Calculated properties

heavily selenium-doped In2O3 (Ia-3) with 6.25% indium-site substitution (1.9×10²¹ cm⁻³), periodic array of neutral dopants, site beside 6 O, at the undoped r2SCAN lattice, site symmetry 1
functional: DFT-r2SCAN
remark: not checked against measurements; another form is close in energy, and other methods may prefer it
linear lattice strain per unit dopant concentration: 2.07 Å3
calculated shift in band-gap energy when only the dopants' lattice strain is included: -0.067 eV

SiH4(ads) → SiH3(ads) + H(ads) over Si-precovered (14.4 per nm²) Ru/Si-terminated RuSi(110) of the CsCl type, 0.97 nm² surface supercell
functional: RPBE//rev-vdW-DF2
remark: not checked against measurements; the surface itself rearranges
reaction energy with each species adsorbed separately: -0.50 eV